First-principles data

Q: What does rVV10 give for a 2D sheet of NbW$_{4}$S$_{10}$ in Cm (2-layer slab)?
A: The density of states within about 0.2 eV of the Fermi level is 0.273 states/eV per atom.

Q: What does r2SCAN+SOC give for the (100) surface of La2Cu2Ga in Immm (6.4 Å film)?
A: The density of states within about 0.2 eV of the Fermi level is 0.747 states/eV per atom.

Task: estimate the GGA-PBEsol result for a (11$\bar{2}$0)-oriented film of Ba$_{2}$AgSi (approximately 9 Å thick, indexed in the unit cell of the ordered structure).
Answer: density of states within about 0.2 eV of the Fermi level 0.783 states/eV per atom

Q: What does r2SCAN+rVV10 give for a (100)-oriented MgPd$_{2}$Ag$_{6}$ surface in C2/m (11.5 Å thick layer) (remark: doubtful)?
A: The density of states within about 0.2 eV of the Fermi level is 0.328 states/eV per atom.

Task: estimate the HSE06 result for a (010)-oriented film of InPd$_{4}$Sb$_{3}$ (thickness: approx. 11 Å, indexing: ordered cell, substitution: As for outermost Sb).
Answer: density of states within about 0.2 eV of the Fermi level 0.399 states/eV per atom

Task: estimate the r²SCAN result for a (100)-oriented film of WCo$_{3}$ (~8 Å slab cut parallel to the {0001} planes of the hexagonal parent structure).
Answer: density of states within about 0.2 eV of the Fermi level 0.672 states/eV per atom, spin polarisation near the Fermi level -19.50 % and largest spin moment on one atom 1.462 μB

Q: What does GGA-PBEsol give for a (010)-oriented ordered CaGa$_{1.5}$Al$_{0.5}$ surface in Cm (9.0 Å thick layer)?
A: The density of states within about 0.2 eV of the Fermi level is 0.527 states/eV per atom.

Q: What does r2SCAN+SOC give for a (100)-oriented La$_{2}$Al$_{2}$Ge surface in Cmcm (8.2 Å thick layer) (remark: doubtful: the cells may differ in a second way, such as a distortion that only some of them made, so their differences needn't come from the stated change)?
A: The density of states within about 0.2 eV of the Fermi level is 0.497 states/eV per atom.